Relaxed structures from a DFT study of these cases:
- bulk polar (Pca21) ZrO2; stress-free
- bulk bcc W; stress-free
- a shorted capacitor of polar (Pca21) ZrO2 (001) between W(110) electrodes; 8 cation planes thick, bcc W strained to fit the film, abrupt single-domain model

They can include metastable forms, forms that only their symmetry keeps from distorting, and reference structures, such as a clean host or a free molecule. Many lattices were held, and may come from another functional. Learned potentials proposed many of the starting structures, and made any amorphous part.

A periodic stack of film and electrode (90 O, 55 W and 48 Zr atoms), relaxed in r2SCAN+rVV10 with its third lattice vector free:
193
Lattice="5.2694 0 0 0 15.1772 0 -0.583 -3.7005 31.5399" pbc="T T T"
O 3.427 6.099 0.647
O 0.788 6.637 0.703
O 3.537 1.046 0.761
O 0.893 1.544 0.765
O 3.488 11.183 0.839
O 0.879 11.66 0.758
O 1.409 4.054 1.045
O 4.061 3.633 1.082
O 4.011 8.672 1.132
O 1.383 9.101 1.171
O 4.112 13.744 1.167
O 1.49 14.144 1.151
Zr 2.807 -0.027 2.43
Zr 0.132 2.629 2.391
Zr 2.756 5.043 2.361
Zr 0.126 7.709 2.413
Zr 2.759 10.07 2.447
Zr 0.173 12.706 2.421
O 1.895 1.6 3.246
O 4.511 6.05 3.196
O 1.882 6.66 3.222
O 4.541 1.018 3.273
O 4.532 11.109 3.287
O 1.897 11.696 3.296
O 3.789 3.684 3.659
O 1.161 3.986 3.652
O 3.81 8.719 3.706
O 1.169 9.033 3.72
O 3.815 13.798 3.717
O 1.181 14.091 3.706
Zr 5.1 5.014 4.935
Zr 5.125 -0.054 4.978
Zr 2.482 2.64 4.954
Zr 2.465 7.694 4.972
Zr 5.114 10.075 4.997
Zr 2.488 12.766 4.988
O 3.371 0.994 5.784
O 0.743 1.607 5.783
O 3.359 6.038 5.759
O 0.715 6.665 5.76
O 3.372 11.107 5.804
O 0.74 11.721 5.809
O 4.076 3.66 6.235
O 1.436 4 6.233
O 4.064 8.71 6.26
O 1.436 9.047 6.265
O 4.078 13.78 6.268
O 1.442 14.116 6.266
Zr 2.788 -0.034 7.522
Zr 0.151 2.643 7.506
Zr 2.782 5.009 7.505
Zr 0.144 7.693 7.518
Zr 2.78 10.07 7.527
Zr 0.151 12.759 7.531
O 4.537 0.991 8.322
O 1.894 1.614 8.332
O 4.526 6.038 8.32
O 1.9 6.666 8.308
O 4.529 11.106 8.338
O 1.894 11.722 8.345
O 3.82 3.656 8.804
O 1.188 3.999 8.804
O 3.824 8.715 8.804
O 1.187 9.046 8.806
O 3.825 13.784 8.81
O 1.192 14.115 8.813
Zr -0.154 -0.035 10.067
Zr 2.469 2.647 10.073
Zr -0.167 5.006 10.066
Zr 2.479 7.692 10.065
Zr -0.149 10.07 10.068
Zr 2.485 12.765 10.069
O 3.354 0.99 10.864
O 0.725 1.615 10.89
O 3.364 6.041 10.889
O 0.718 6.663 10.858
O 3.38 11.119 10.89
O 0.746 11.716 10.897
O 4.078 8.719 11.336
O 1.444 9.045 11.346
O 1.443 -1.066 11.352
O 4.063 3.66 11.369
O 1.426 3.998 11.373
O 4.079 13.79 11.353
Zr 2.78 -0.03 12.616
Zr 0.151 2.655 12.64
Zr 2.785 5.001 12.634
Zr 0.149 7.686 12.614
Zr 2.796 10.064 12.606
Zr 0.157 12.773 12.61
O 4.522 0.984 13.428
O 1.896 6.675 13.401
O 1.88 1.618 13.458
O 4.495 6.063 13.506
O 4.511 11.135 13.462
O 1.862 11.686 13.496
O 3.84 -1.423 13.888
O 1.218 -1.045 13.889
O 3.831 3.625 13.936
O 1.191 4.036 13.947
O 3.869 8.709 13.855
O 1.226 9.063 13.878
Zr -0.24 -0.087 15.166
Zr 2.339 2.697 15.234
Zr 2.465 7.72 15.152
Zr -0.137 10.081 15.157
Zr 2.432 12.772 15.192
Zr 4.964 4.964 15.256
O 1.049 6.368 16.049
O 1.016 1.294 16.142
O 3.647 1.273 16.121
O 3.684 6.383 16.244
O 1.14 11.392 16.241
O 3.77 11.442 16.183
O 3.855 8.924 16.31
O 1.127 -1.266 16.374
O 3.758 -1.218 16.406
O 1.223 8.881 16.388
O 1 3.788 16.485
O 3.627 3.856 16.465
Zr 2.357 0.092 17.528
Zr 4.918 2.376 17.524
Zr 2.25 5.243 17.512
Zr -0.14 7.623 17.507
Zr 2.57 10.154 17.513
Zr -0.188 12.65 17.516
W 1.253 -2.157 19.947
W 3.655 -0.796 19.941
W 0.743 0.612 19.894
W 3.125 1.984 19.9
W -0.139 6.071 19.925
W 2.144 7.512 19.853
W 4.433 8.956 19.939
W 0.329 3.345 20.045
W 1.537 10.316 20.011
W 3.997 11.682 19.99
W 2.772 4.713 20.078
W -0.247 -1.458 22.139
W 2.166 -0.081 22.114
W 4.571 1.279 22.126
W 1.716 2.647 22.14
W 1.226 5.467 22.14
W 3.601 6.853 22.109
W 0.715 8.196 22.11
W 3.097 9.568 22.142
W 4.109 4.039 22.158
W 0.227 10.966 22.162
W 2.614 12.343 22.153
W 1.174 -2.14 24.344
W 3.583 -0.771 24.334
W 0.737 0.595 24.315
W 3.15 1.965 24.327
W 0.289 3.354 24.322
W 2.663 4.75 24.296
W -0.225 6.142 24.301
W 2.156 7.519 24.339
W 4.547 8.89 24.346
W 1.663 10.265 24.353
W 4.043 11.638 24.366
W 2.586 -2.837 26.545
W -0.253 -1.446 26.528
W 1.718 2.666 26.485
W 4.135 4.047 26.482
W 1.238 5.43 26.497
W 3.605 6.811 26.515
W 2.155 -0.087 26.551
W 4.574 1.287 26.554
W 0.727 8.219 26.575
W 3.083 9.55 26.615
W 0.183 10.949 26.561
W 2.695 4.629 28.561
W -0.093 6.133 28.589
W 0.97 -2.126 28.739
W 0.811 0.745 28.699
W 3.155 2.061 28.66
W 0.236 3.35 28.738
W 1.558 10.344 28.714
W 3.89 11.716 28.651
W 3.541 -0.887 28.766
W 2.34 7.361 28.799
W 4.592 8.684 28.794
O 0.099 -0.55 30.11
O 2.72 0.546 30.133
O 3.02 10.658 30.242
O 0.057 4.858 30.272
O 2.631 5.772 30.305
O 0.285 9.749 30.325
Zr 1.908 -1.115 31.441
Zr 4.493 1.362 31.412
Zr 1.83 4.062 31.405
Zr 1.996 9.043 31.436
Zr 4.468 6.415 31.466
Zr 4.628 11.4 31.49

A periodic stack of film and electrode (90 O, 55 W and 48 Zr atoms), relaxed in r2SCAN+rVV10 with its third lattice vector free:
193
Lattice="5.2694 0 0 0 15.1772 0 -2.6921 2.4445 31.5247" pbc="T T T"
Zr 2.322 2.649 0.03
Zr 4.957 5.159 0.042
Zr 2.379 12.72 0.003
O 3.191 0.926 0.563
O 0.557 1.731 0.607
O 3.268 6.086 0.729
O 0.681 6.753 0.741
O 3.317 11.1 0.72
O 0.651 11.779 0.665
O 3.881 3.638 1.102
O 1.245 4.114 1.125
O 3.931 8.691 1.112
O 1.296 9.162 1.15
O 3.899 13.739 1.112
O 1.261 14.209 1.095
Zr 0.03 12.787 2.449
Zr 2.648 15.151 2.443
Zr 0.012 2.704 2.456
Zr 2.649 5.066 2.478
Zr 0.039 7.751 2.494
Zr 2.69 10.113 2.478
O 4.431 0.974 3.094
O 1.801 1.702 3.099
O 1.816 11.82 3.149
O 4.44 6.041 3.179
O 1.802 6.751 3.207
O 4.459 11.099 3.182
O 3.72 3.672 3.691
O 1.084 4.06 3.704
O 3.734 8.728 3.709
O 1.101 9.127 3.719
O 3.725 13.79 3.683
O 1.089 14.183 3.675
Zr 2.333 2.691 4.992
Zr -0.295 5.052 5.015
Zr 2.344 7.75 5.027
Zr -0.287 10.105 5.022
Zr 2.344 12.806 4.997
Zr -0.299 15.166 4.979
O 3.189 0.967 5.634
O 0.553 1.712 5.64
O 3.199 6.027 5.688
O 0.562 6.765 5.69
O 3.195 11.088 5.672
O 0.565 11.83 5.668
O 3.906 3.658 6.247
O 3.912 13.789 6.232
O 1.273 14.197 6.229
O 1.277 4.068 6.254
O 3.913 8.724 6.261
O 1.277 9.131 6.263
Zr 0.043 2.696 7.54
Zr 2.677 10.105 7.548
Zr 0.038 12.815 7.531
Zr 2.671 15.169 7.525
Zr 2.679 5.041 7.551
Zr 0.041 7.745 7.555
O 4.463 0.964 8.171
O 1.828 1.719 8.182
O 4.463 6.014 8.204
O 1.832 6.772 8.197
O 4.464 11.083 8.187
O 1.827 11.839 8.182
O 3.752 3.657 8.8
O 1.115 4.073 8.807
O 3.746 8.722 8.797
O 1.113 9.131 8.796
O 3.743 13.788 8.775
O 1.109 14.197 8.773
Zr 2.34 2.701 10.089
Zr -0.295 5.036 10.094
Zr 2.341 7.742 10.082
Zr -0.294 10.099 10.072
Zr 2.343 12.814 10.058
Zr -0.291 15.174 10.062
O 3.181 0.955 10.695
O 0.549 1.731 10.713
O 3.18 6.001 10.719
O 0.541 6.785 10.702
O 3.181 11.074 10.704
O 0.547 11.845 10.694
O 3.902 8.717 11.329
O 1.262 9.133 11.328
O 3.901 13.785 11.313
O 1.271 14.199 11.309
O 3.901 3.65 11.352
O 1.266 4.08 11.365
Zr 0.061 2.696 12.632
Zr 2.697 5.048 12.634
Zr 0.041 7.736 12.606
Zr 2.677 10.092 12.593
Zr 0.037 12.81 12.574
Zr 2.679 15.173 12.592
O 1.871 1.755 13.213
O -0.758 5.966 13.2
O 1.868 6.819 13.183
O -0.799 11.066 13.207
O 1.828 11.842 13.201
O -0.766 16.098 13.187
O 1.128 14.192 13.838
O 3.792 3.638 13.904
O 1.157 4.097 13.941
O 3.751 8.706 13.863
O 1.116 9.147 13.867
O 3.76 13.763 13.863
Zr 2.302 7.791 15.122
Zr -0.322 10.115 15.118
Zr 2.322 12.755 15.093
Zr -0.295 15.127 15.091
Zr 2.347 2.715 15.166
Zr -0.295 5.046 15.167
O 3.145 6.006 15.613
O 0.522 6.82 15.613
O 0.559 1.73 15.654
O 3.123 11.014 15.68
O 0.502 11.837 15.731
O 3.218 16.126 15.66
O 3.858 8.693 16.431
O 1.167 9.196 16.448
O 3.829 13.812 16.447
O 1.246 14.087 16.379
O 3.835 3.728 16.46
O 1.207 4.018 16.596
Zr -0.096 2.555 17.597
Zr 2.66 5.201 17.587
Zr 0.046 7.77 17.626
Zr -0.017 12.879 17.649
Zr 2.597 15.155 17.6
Zr 2.715 9.943 17.689
O 2.015 7.116 17.923
O -0.607 5.858 17.964
O 0.635 15.862 18.034
O 3.217 1.862 18.091
O -1.237 11.372 18.14
O 1.376 11.459 18.535
W -0.47 5.836 20.023
W 2.032 7.357 20.01
W 0.61 15.549 20.037
W 3.099 1.822 20.098
W -0.918 8.69 20.21
W 1.428 10.058 20.205
W -1.299 11.456 20.182
W 1.23 12.84 20.195
W -1.714 14.206 20.212
W 2.495 4.538 20.335
W 0.15 3.179 20.352
W -1.804 6.63 22.339
W 0.59 7.971 22.318
W 2.973 9.371 22.34
W 2.058 14.91 22.34
W 1.571 2.426 22.379
W -1.314 3.86 22.394
W 1.078 5.286 22.362
W 0.119 10.77 22.359
W 2.523 12.132 22.368
W -0.326 13.525 22.354
W -0.82 16.258 22.372
W 2.517 4.544 24.55
W -0.361 5.933 24.542
W 2.042 7.32 24.537
W -0.84 8.697 24.532
W -1.794 14.199 24.547
W 0.137 3.17 24.556
W 1.549 10.072 24.556
W -1.319 11.451 24.564
W 1.084 12.827 24.556
W 0.607 15.58 24.555
W 3.015 16.957 24.558
W 1.108 5.226 26.743
W -1.78 6.611 26.71
W 0.596 8.013 26.722
W 2.047 14.884 26.742
W -0.831 16.281 26.73
W 1.554 2.493 26.76
W -1.298 3.86 26.774
W -2.277 9.395 26.759
W 0.126 10.765 26.768
W 2.505 12.129 26.77
W -0.354 13.512 26.761
W 2.047 7.324 28.831
W 0.173 3.139 28.94
W 2.573 4.548 28.927
W -0.308 5.911 28.864
W -0.782 8.661 28.873
W -1.367 11.47 28.946
W 0.979 12.863 28.937
W -1.861 14.224 28.894
W 0.654 15.591 28.896
W -2.217 16.952 28.885
W 1.583 10.061 28.958
Zr 2.283 2.448 31.512
Zr -0.341 10.203 31.507
Zr 2.35 12.545 31.498
